Formula & Space group & Case & Functional & Remark & Theoretical width of the largest electronic gap close to EF [eV] \\
\hline
EuI2 & Pbca & neutral I vacancy (3-fold site), 24-atom cell & HISS & doubtful & 2.744 \\